DFT results

r²SCAN on HSE06 geometries gives Ag on C's site in C [Fd-3m] (charge +1, spin 1, about C3v symmetry, nucleus: C with 4 C at 1.51 to 1.56 Å and 1 Ag at 2.50 Å, 1.51 Å from the atom with the most spin, mean of 3 alike) (remark: in a test radical the isotropic part was over 25% off the all-electron value) a ¹³C Fermi contact term a of -7.81 MHz and a b(¹³C) (where A∥ = a + 2b) of 0.62 MHz.